Simulation summary

HSE06, on the structure from r2SCAN+U predicts that gadolinium copper oxide (Gd₃CuO₆) (space group P1̄, #2) has a clamped-ion dielectric permittivity ε(∞) of 4.74.